| Compound | System | Functional | Remark | Result |
|---|---|---|---|---|
| missing oxygen atom in amorphous In-Ga-Zn oxide with In, Ga and Zn in the atomic ratio 4:1:1 | 174-atom sample no. 7, Fermi level at the conduction band minimum, against ½O2 | HSE06 (relaxed in HSE06) | a learned potential made the glass; not checked against measurements; the highest saddle's energy is only estimated | formation energy of the most stable site plus percolation barrier for migration, charge +2 3.16 eV |
| amorphous indium gallium oxide (In:Ga = 1:2 in atomic ratio) with interstitial hydrogen | 180-atom sample no. 4, Fermi level at the conduction band minimum, against ½H2 | DD-PBE0 | a learned potential made the glass; the activation energy is too high, to judge by measurements | formation energy of the most stable site plus percolation barrier for migration, charge +1 0.94 eV |
| O-site vacancy in 1:5 Ga:Zn amorphous oxide (cation atomic ratio) | 150-atom sample no. 5, Fermi level at the conduction band minimum, against ½O2 | r2SCAN | a learned potential made the glass; not checked against measurements | formation energy of the most stable site plus percolation barrier for migration, charge +2 4.24 eV |
| amorphous indium zinc oxide (In:Zn = 5:1 in atomic ratio) with interstitial hydrogen | 174-atom sample no. 1, Fermi level at the conduction band minimum, against ½H2 | DD-PBE0 | a learned potential made the glass; the activation energy is too high, to judge by measurements | formation energy of the most stable site plus percolation barrier for migration, charge +1 -0.10 eV |
| interstitial H in amorphous InGaZnO4 | 168-atom sample no. 4, Fermi level at the conduction band minimum, against ½H2 | HSE06 (relaxed in HSE06) | a learned potential made the glass; the activation energy is too high, to judge by measurements; the highest saddle's energy is only estimated | formation energy of the most stable site plus percolation barrier for migration, charge +1 0.43 eV |
| H interstitial defect in amorphous In₂O₃ | 180-atom sample no. 2, Fermi level at the conduction band minimum, against ½H2 | HSE06 (relaxed in HSE06) | a learned potential made the glass; the activation energy is too high, to judge by measurements | formation energy of the most stable site plus percolation barrier for migration, charge +1 -0.43 eV |
| O-site vacancy in 2:1 Ga:Zn amorphous oxide (cation atomic ratio) | 168-atom sample no. 6, Fermi level at the conduction band minimum, against ½O2 | DD-PBE0 | a learned potential made the glass; not checked against measurements; the highest saddle's energy is only estimated | formation energy of the most stable site plus percolation barrier for migration, charge +2 6.40 eV |
| interstitial H in amorphous In-Zn oxide (In:Zn = 1:3) | 153-atom sample no. 2, Fermi level at the conduction band minimum, against ½H2 | HSE06 (relaxed in HSE06) | a learned potential made the glass; the activation energy is too high, to judge by measurements | formation energy of the most stable site plus percolation barrier for migration, charge +1 0.11 eV |
| interstitial H in amorphous In-Ga-Zn oxide (In:Ga:Zn = 3:1:2) | 168-atom sample no. 3, Fermi level at the conduction band minimum, against ½H2 | r2SCAN | a learned potential made the glass; the activation energy is too high, to judge by measurements; corrected for the glass's own relaxation | formation energy of the most stable site plus percolation barrier for migration, charge +1 0.00 eV |
| O-site vacancy in 1:1 In:Ga amorphous oxide (cation atomic ratio) | 180-atom sample no. 3, Fermi level at the conduction band minimum, against ½O2 | HSE06 (relaxed in HSE06) | a learned potential made the glass; not checked against measurements; corrected for the glass's own relaxation | formation energy of the most stable site plus percolation barrier for migration, charge +2 3.52 eV |
| interstitial H in a non-crystalline In-Ga-Zn mixed oxide (In:Ga:Zn = 2:1:3 by moles of metal) | 162-atom sample no. 2, Fermi level at the conduction band minimum, against ½H2 | r2SCAN | a learned potential made the glass; the activation energy is too high, to judge by measurements | formation energy of the most stable site plus percolation barrier for migration, charge +1 -0.23 eV |
| missing oxygen atom in amorphous In-Ga-Zn oxide with In, Ga and Zn in the atomic ratio 3:2:1 | mean over samples, Fermi level at the conduction band minimum, against ½O2 | HISS | a learned potential made the glass; not checked against measurements | formation energy of the most stable site plus percolation barrier for migration, charge +2 4.41 eV |
| O-site vacancy in 1:2 In:Zn amorphous oxide (cation atomic ratio) | 156-atom sample no. 7, Fermi level at the conduction band minimum, against ½O2 | HSE06 | a learned potential made the glass; not checked against measurements; the highest saddle's energy is only estimated | formation energy of the most stable site plus percolation barrier for migration, charge +2 2.60 eV |
| O-site vacancy in 1:1 In:Zn amorphous oxide (cation atomic ratio) | mean over samples, Fermi level at the conduction band minimum, against ½O2 | r2SCAN | a learned potential made the glass; not checked against measurements | formation energy of the most stable site plus percolation barrier for migration, charge +2 2.60 eV |
| missing oxygen atom in amorphous In-Ga-Zn oxide with In, Ga and Zn in the atomic ratio 1:2:1 | 171-atom sample no. 2, Fermi level at the conduction band minimum, against ½O2 | DD-PBE0 | a learned potential made the glass; not checked against measurements; corrected for the glass's own relaxation | formation energy of the most stable site plus percolation barrier for migration, charge +2 4.29 eV |
| missing oxygen atom in amorphous In-Ga-Zn oxide with In, Ga and Zn in the atomic ratio 1:1:4 | 156-atom sample no. 2, Fermi level at the conduction band minimum, against ½O2 | HSE06 (relaxed in HSE06) | a learned potential made the glass; not checked against measurements; corrected for the glass's own relaxation | formation energy of the most stable site plus percolation barrier for migration, charge +2 3.58 eV |
| amorphous indium zinc oxide (In:Zn = 2:1 in atomic ratio) with interstitial hydrogen | 168-atom sample no. 7, Fermi level at the conduction band minimum, against ½H2 | HSE06 | a learned potential made the glass; the activation energy is too high, to judge by measurements | formation energy of the most stable site plus percolation barrier for migration, charge +1 -0.08 eV |
| interstitial H in a non-crystalline In-Ga-Zn mixed oxide (In:Ga:Zn = 1:3:2 by moles of metal) | 168-atom sample no. 8, Fermi level at the conduction band minimum, against ½H2 | HSE06 (relaxed in HSE06) | a learned potential made the glass; the activation energy is too high, to judge by measurements | formation energy of the most stable site plus percolation barrier for migration, charge +1 0.57 eV |
| missing oxygen atom in amorphous In-Ga-Zn oxide with In, Ga and Zn in the atomic ratio 5:1:6 | 162-atom sample no. 3, Fermi level at the conduction band minimum, against ½O2 | HSE06 (relaxed in HSE06) | a learned potential made the glass; not checked against measurements; the highest saddle's energy is only estimated; corrected for the glass's own relaxation | formation energy of the most stable site plus percolation barrier for migration, charge +2 2.92 eV |
| interstitial H in a non-crystalline In-Ga-Zn mixed oxide (In:Ga:Zn = 1:4:1 by moles of metal) | 174-atom sample no. 4, Fermi level at the conduction band minimum, against ½H2 | HISS | a learned potential made the glass; the activation energy is too high, to judge by measurements | formation energy of the most stable site plus percolation barrier for migration, charge +1 0.97 eV |
| O-site vacancy in 3:1 In:Ga amorphous oxide (cation atomic ratio) | 180-atom sample no. 4, Fermi level at the conduction band minimum, against ½O2 | r2SCAN | a learned potential made the glass; not checked against measurements; corrected for the glass's own relaxation; a lower path may be missing | formation energy of the most stable site plus percolation barrier for migration, charge +2 2.38 eV |
| interstitial H in a non-crystalline In-Ga-Zn mixed oxide (In:Ga:Zn = 1:3:6 by moles of metal) | 154-atom sample no. 4, Fermi level at the conduction band minimum, against ½H2 | r2SCAN | a learned potential made the glass; the activation energy is too high, to judge by measurements | formation energy of the most stable site plus percolation barrier for migration, charge +1 0.19 eV |
| missing oxygen atom in amorphous In-Ga-Zn oxide with In, Ga and Zn in the atomic ratio 2:3:1 | 174-atom sample no. 8, Fermi level at the conduction band minimum, against ½O2 | HISS | a learned potential made the glass; not checked against measurements; the highest saddle's energy is only estimated; corrected for the glass's own relaxation | formation energy of the most stable site plus percolation barrier for migration, charge +2 4.24 eV |
| interstitial H in a non-crystalline In-Ga-Zn mixed oxide (In:Ga:Zn = 3:1:1 by moles of metal) | mean over samples, Fermi level at the conduction band minimum, against ½H2 | r2SCAN | a learned potential made the glass; the activation energy is too high, to judge by measurements | formation energy of the most stable site plus percolation barrier for migration, charge +1 -0.13 eV |